First-principles data

At the r2SCAN molecular dynamics level, one impact of a neutral 25 eV Ar atom on hydroxylated monoclinic HfO2(-111) with 2.3 terminal OH and 2.3 bridging OH per nm², after 4.6 exchanges per nm² of OH for Cl (incident along the normal, aimed at a point 0.1 Å from the highest Hf atom, on a line that passes 1.97 Å from Cl 1.2 Å above the top and 0.10 Å from Hf 0.3 Å below the top, slab at 0 K, depths below the host's highest atom, negative above it) (remark: the total energy wasn't well conserved; one trajectory, not a mean) shows a total kinetic energy of the slab atoms after 369.7 fs of 5.13 eV.
According to LDA on r2SCAN+rVV10 geometries, a ferroelectric Pca2_1 Hf0.5Zr0.5O2(001) film sandwiched between Ti-terminated TiN(111) electrodes under short-circuit conditions (8 cation planes thick, ordered alloy, rock-salt TiN strained to fit the film, single domain, polarization counted from cubic fluorite, with Si in place of all the outermost cations at its top interface, at the top electrode) (remark: the same calculation in r2SCAN+rVV10 missed its lab check; an interface reacted; includes any change in the interface's bonding) has an n-type SBH difference between polarization states (away from minus toward the electrode) of 1.04 eV.